{"compound": "GaAsHBr", "space_group": "P3m1", "method": "HSE06+D3", "theoretical E_g (direct) [eV]": 2.05, "theoretical band-gap energy (incl. SOC) [eV]": 1.91, "calculated density [g/cm^3]": 4.24, "energy relative to competing phases [meV/atom]": 44}
{"compound": "MgAl₃GeN₅", "space_group": "P2₁, no. 4", "method": "GGA-PBEsol", "calculated density [g/cm^3]": 3.76, "energy relative to competing phases [meV/atom]": 11}
{"compound": "Ra₄Pb₃Sn", "space_group": "Pmm2, no. 25", "method": "r²SCAN", "calculated density [g/cm^3]": 7.64, "energy relative to competing phases [meV/atom]": 3, "cohesive energy [eV atom⁻¹]": 2.87, "density of states at the Fermi level [per eV per atom]": 0.28}
{"compound": "LuY₂Ga₃O₉", "space_group": "P6₃cm, no. 185", "method": "r²SCAN", "theoretical band gap [eV]": 3.47}
{"compound": "InAs₂O₆", "space_group": "P3̄1m, no. 162", "method": "r²SCAN+rVV10", "elastic shear modulus [GPa]": 72, "modulus of elasticity [GPa]": 188}
{"compound": "Rb₃Ba₂W₂O₈(AsO₄)", "space_group": "P1̄, no. 2", "method": "r²SCAN0", "formation enthalpy [eV atom⁻¹]": -2.43}
{"compound": "DyScRhAg", "space_group": "F-43m", "method": "r²SCAN", "electrical resistivity of a square nanowire 8 nm wide at 300 K (r2SCAN) [uOhm cm]": 25.3}
{"compound": "ZrNb7", "space_group": "R-3m", "system": "(11-23) surface", "method": "r²SCAN", "E_surf [J/m²]": 2.15}
{"compound": "CsPbSb", "space_group": "P3m1, no. 156", "method": "r²SCAN+rVV10", "bulk elastic modulus [GPa]": 22}
{"compound": "Sc₃As₂S", "space_group": "Immm, no. 71", "method": "r²SCAN+rVV10", "smallest principal plasma frequency ħω_p [eV]": 4.22, "ratio of the two largest principal plasma energies (smaller/larger)": 0.97, "solar absorptance of a flat surface [%]": 60, "daylight transmittance at a film thickness of 10 nm [%]": 43, "−ε′/ε″ (633 nm)": 0.00, "reflectance R at λ = 633 nm [%]": 32}
{"compound": "Ta₆Nb₄O₇", "space_group": "P4/mmm, no. 123", "method": "r²SCAN", "cell volume per atom [Å³ per atom]": 13.3}
{"compound": "beryllium orthosilicate (Be₂SiO₄)", "space_group": "R3̄, no. 148", "system": "temperature: 300, grain: 20", "method": "Boltzmann equation in PET-MAD, on a structure that the potential relaxed and DFT didn't", "relative coherence contribution to the lattice thermal conductivity at 300 K (BTE, machine-learned potential) [%]": 2.00, "four-phonon scattering fraction for heat-carrying phonons at 300 K (BTE, MLIP) [%]": 3.0, "mean free path above which phonons carry half of the heat at 300 K (Boltzmann transport, machine-learned potential) [nm]": 179.2, "lattice thermal conductivity κ_a at 300 K (Boltzmann transport, ML potential) [W m⁻¹ K⁻¹]": 49.25, "BTE-calculated LTC along the b axis at 300 K using a machine-learning force field (MLFF) [W m⁻¹ K⁻¹]": 49.25, "phonon thermal conductivity along the c axis at 300 K from the BTE with an ML potential [W m⁻¹ K⁻¹]": 81.11}
{"compound": "Ba3Ag4Ga4", "space_group": "Immm", "system": "(112) surface", "method": "r²SCAN", "E_vac − E_F [eV]": 3.03}
{"compound": "3R-MoS2", "space_group": "R3m", "system": "temperature: 300", "method": "Boltzmann equation in r²SCAN+rVV10", "r²SCAN+rVV10 κ_l,avg at T = 300 K [W m⁻¹ K⁻¹]": 68.2, "lowest directional κ_L at 300 K (r2SCAN, phonon BTE) [W m⁻¹ K⁻¹]": 3.23, "r2SCAN Boltzmann-transport lattice thermal conductivity anisotropy (highest/lowest direction) at 300 K": 31.18, "mean fractional phonon linewidth at T = 300 K from r²SCAN Boltzmann transport calculations [%]": 0.20, "ratio of coherence conductivity κ_c to total lattice thermal conductivity κ_L at 300 K (BTE with the r2SCAN functional) [%]": 0.04, "measured": "MoS2 (P63/mmc): thermal conductivity 52 W/(m K) (298 K, few-layer)"}
{"compound": "Y3AlB", "space_group": "Pm-3m", "method": "GGA-PBEsol", "formation enthalpy [eV atom⁻¹]": -0.17}
{"compound": "Zr2Nb2C3Cl2", "space_group": "P-3m1", "method": "r²SCAN+rVV10", "calculated density [g/cm^3]": 5.93, "energy relative to competing phases [meV/atom]": 61, "cohesive energy [eV atom⁻¹]": 6.90, "density of states at the Fermi level [per eV per atom]": 0.35}